Simulation summary

We ran one-shot HSE06 on r2SCAN+rVV10 orbitals and geometries on a free-standing (011) slab of polar orthorhombic (Pca21) HfO2 with 8 cation layers (P ∥ c, 4 H2O(ads) per face, 37 Å² cell) (remark: the same calculation in r2SCAN+rVV10 missed its lab check; includes the effect of the field from its faces' net charge; rough, as the bare film leaves this phase) and found that its total-energy change on adsorption per H2O added to the pristine slab (negative if stabilizing) is -0.876 eV.
When a free-standing (101) slab of polar orthorhombic (Pca21) Hf0.5Zr0.5O2 with 8 cation layers (polarization along the c axis, alternating Hf/Zr layers, coverage of 5 H2O per 37 Å² on each surface) is calculated with r2SCAN on r2SCAN+rVV10 geometries (remark: the same calculation in r2SCAN+rVV10 missed its lab check; includes the effect of the field from its faces' net charge), the total-energy change on adsorption per H2O added to the pristine slab (negative if stabilizing) is -1.192 eV.
We ran PBEsol on r2SCAN+rVV10 geometries on an unsupported (001) nanosheet comprising 6 cationic layers of t-ZrO2 (P42/nmc) (Miller indices referred to a 3.6 × 3.6 × 5.2 Å cell, 2 H2O adsorbed per 26 Å² surface cell on each side) (remark: the same calculation in r2SCAN+rVV10 missed its lab check; the film left that phase as it relaxed, and what it became depends on the search) and found that its total-energy change on adsorption per H2O added to the pristine slab (negative if stabilizing) is -1.397 eV.